| Formula | Symmetry | Theory | Remark | Pugh ratio (K/G) | Speed of longitudinal sound waves [km s⁻¹] | Shear wave velocity [km s⁻¹] | Debye sound velocity v_D [km s⁻¹] | Debye temperature T_D [K] | κ_L,min [W/m-K] |
|---|---|---|---|---|---|---|---|---|---|
| trigonal Ba₃P₂S₈ | No. 164 | r2SCAN+rVV10 | - | 1.81 | 4.33 | 2.44 | 2.72 | 276 | 0.59 |
| tetragonal Ti₄VGe₃ | No. 140 | r²SCAN | metallic, and in good metals electrons carry most of the heat | 1.67 | 6.49 | 3.74 | 4.16 | 497 | 1.3 |